Within DD-r²SCANH+SOC, monoclinic ClF3H2Na6 (#8) is found to have a calculated E_gap of 7.13 eV. Within MACE-MPA-0 (machine-learned potential), monoclinic ordered Ge0.8Si0.2C (#8) is found to have an elastic Debye temperature θD of 592.4 K. Experimentally, unstrained GaInO3 (β-Ga2O3 type, C2/m) has a band gap of 3.3 eV (approximate). GaInO3 II (+3.38% shear deformation between [11-20] and [0001]) was studied in GW (G0W0 from r²SCAN), where its calculated E_gap equals 3.31 eV. Within PBEsol+D3, CSe2 (P42/mnm) (remark: doubtful) is found to have an orientationally averaged effective hole mass (harmonic average) of 0.924 m_0. Within PBEsol, rhombohedral Ca2CdCo3 (#166) is found to have a magnetic moment of 0.55 μ_B/atom. Within LDA, trigonal Mg2S5Se3Zn6 (#156) (remark: doubtful: it includes the strain energy of another functional's geometry) is found to have an E_f of -0.93 eV/atom. Within RPA@r²SCAN, GeZrO3 (R3m) is found to have an E_f of -2.57 eV/atom. Within HSE06+BSE, trigonal AlO3Sn (#162) is found to have an index of refraction at 589 nm (excitons included) of 2.120.